{"compound": "AuCuAl2O4", "space_group": "P-6m2", "method": "LDA+U", "electron band mass [mₑ]": 0.65}
{"compound": "InAlBP3", "space_group": "Cm", "method": "PBEsol", "electron band mass [mₑ]": 0.34}
{"compound": "AgMn2GaTe4", "space_group": "I-42m", "method": "HISS", "remark": "doubtful", "electron band mass [mₑ]": 0.60}
{"compound": "Ti2SnS6", "space_group": "P-3m1", "method": "PBEsol", "remark": "doubtful: the gap is so narrow that the bands may be inverted", "electron band mass [mₑ]": 0.67}
{"compound": "ordered ZnAl0.5Ga1.5O4", "space_group": "R-3m", "method": "r²SCAN+D4", "electron band mass [mₑ]": 0.29}
{"compound": "InBN2", "space_group": "P-4m2", "method": "LDA", "electron band mass [mₑ]": 0.17}
{"compound": "PbHg4Se2Te3", "space_group": "I-4m2", "method": "HSE06", "electron band mass [mₑ]": 0.11}
{"compound": "ordered Al0.5Ga0.5VO4", "space_group": "Cm", "method": "WC", "remark": "doubtful", "electron band mass [mₑ]": 1.98}
{"compound": "Li3Ti3Ir3SnSi2", "space_group": "Imm2", "method": "AM05", "remark": "doubtful", "electron band mass [mₑ]": 0.80}
{"compound": "Li2RhO2F", "space_group": "P-3m1", "method": "LDA", "electron band mass [mₑ]": 1.30}
{"compound": "Ba2Sr2SSe3", "space_group": "Pmmm", "method": "r²SCAN", "remark": "doubtful", "electron band mass [mₑ]": 0.42}
{"compound": "Y3Sc2In2N7", "space_group": "I4/mmm", "method": "PBEsol", "remark": "doubtful: the gap is so narrow that the bands may be inverted", "electron band mass [mₑ]": 0.18}
{"compound": "MgGeN2", "space_group": "P3m1", "method": "AM05", "remark": "doubtful: the gap is so narrow that the bands may be inverted", "electron band mass [mₑ]": 0.12}
{"compound": "ordered CdGe0.5Si0.5P2", "space_group": "I-4", "method": "TASK", "remark": "doubtful", "electron band mass [mₑ]": 0.28}
{"compound": "Ag2TeI6", "space_group": "R-3", "method": "optB88-vdW", "remark": "doubtful", "electron band mass [mₑ]": 0.99}
{"compound": "ordered AgInSe0.5S1.5", "space_group": "C2", "method": "r²SCAN", "electron band mass [mₑ]": 0.11}
{"compound": "Rb2YScS4", "space_group": "P-3m1", "method": "LDA (VWN)", "electron band mass [mₑ]": 0.73}
{"compound": "ScSn2TaO6", "space_group": "Amm2", "method": "r²SCAN", "electron band mass [mₑ]": 0.39}
{"compound": "ordered PbMgS1.5Se0.5", "space_group": "R-3m", "method": "AM05", "electron band mass [mₑ]": 0.34}
{"compound": "BeCd2STe2", "space_group": "I-4m2", "method": "rSCAN", "electron band mass [mₑ]": 0.16}
{"compound": "NaLaHf2O6", "space_group": "R3", "method": "vdW-DF-C09", "electron band mass [mₑ]": 2.22}
{"compound": "ordered Ga0.4Al0.6P0.8As0.2", "space_group": "Imm2", "method": "r²SCAN+D4", "remark": "doubtful", "electron band mass [mₑ]": 0.37}
{"compound": "Rb3CO3F", "space_group": "P6_3/m", "method": "SG4", "electron band mass [mₑ]": 0.55}
{"compound": "RbGaO2", "space_group": "I-42d", "method": "N12", "electron band mass [mₑ]": 0.38}
{"compound": "CuAgGa2S2Se2", "space_group": "P1", "method": "r²SCAN", "electron band mass [mₑ]": 0.13}
{"compound": "Rb2SrCd2O4", "space_group": "C2/m", "method": "r²SCAN", "electron band mass [mₑ]": 0.43}
{"compound": "Ag2HgSiTeSe3", "space_group": "Pmn2_1", "method": "r²SCAN", "remark": "doubtful: the gap is so narrow that the bands may be inverted", "electron band mass [mₑ]": 0.08}
{"compound": "SnPtS4", "space_group": "Imma", "method": "PBEsol", "electron band mass [mₑ]": 0.44}
{"compound": "ordered SrS0.25Se0.75", "space_group": "Pmmm", "method": "PBEsol", "remark": "doubtful", "electron band mass [mₑ]": 0.38}
{"compound": "LiFeSn2O6", "space_group": "R3", "method": "r²SCAN", "remark": "not the ground state; doubtful", "electron band mass [mₑ]": 4.05}
{"compound": "AgScPbO4", "space_group": "I-4", "method": "HSE06", "electron band mass [mₑ]": 0.65}
{"compound": "CaClI", "space_group": "C2/m", "method": "EV93", "remark": "doubtful", "electron band mass [mₑ]": 1.39}